Simulation summary

Compound & Space group & Method & Highest polar longitudinal optical phonon frequency [cm⁻¹] \\
\hline
trigonal RhFeSrO$_6$ & P312, no. 149 & r2SCAN+U and HSE06 & 668 \\